First-principles data

compound & case & functional & remark & result \\
\hline
the aqueous reaction HF + H16GeSi9 (SMILES [SiH2]1[SiH]2[SiH2][SiH]3[SiH2][SiH]1[SiH2][SiH]([SiH2]2)[GeH2]3) → H17FGeSi9 (SMILES [F][GeH2][SiH]1[SiH2][SiH]2[SiH2][SiH2][SiH2][SiH]([SiH2]2)[SiH2]1) & undissociated molecules at 1 mol/L in pure water, no explicit solvent & ωB97M-V/SMD//B3LYP-D4 & checked against only a few measurements; the continuum hydrates HF too weakly & Gibbs energy of reaction at 25 °C 11.3 kJ/mol; electronic energy of reaction -19.0 kJ/mol \\
Ru + Sb system (two neutral atoms in free space) & lowest electronic state found, relative to the separate atoms & scalar-relativistic r2SCAN & not checked against measurements & interaction energy (0.35 Å apart) 8660.2 eV; interaction energy (0.4 Å apart) 5959.3 eV; interaction energy (0.45 Å apart) 4292.5 eV; interaction energy (0.5 Å apart) 3192.0 eV; interaction energy (0.6 Å apart) 1826.7 eV; interaction energy (0.7 Å apart) 1047.8 eV \\
Ru(0001), with a quarter layer of O in hcp hollows (2×2) & C atom (bonded to 2 H, N and C; C-N 1.41 Å, C-C 1.52 Å) of intact adsorbed trimethyl(pyrrolidino)silane, coverage 0.99 per nm² & PBEsol ΔSCF on r2SCAN+rVV10 geometries & its lab check passed, but had no case like this & core-level C 1s binding energy (from the Fermi level, calibrated to one measured line) 285.08 eV \\
2-atom Pd cluster on the bare TiN(100) surface & lowest form found, unreacted with the surface & RPBE & the same calculation in r2SCAN+rVV10 missed its lab check & binding energy per atom against isolated adatoms (positive if bound) 0.24 eV; energy to detach one atom as an isolated adatom 0.48 eV; binding energy per atom against free atoms (positive if bound) 2.09 eV \\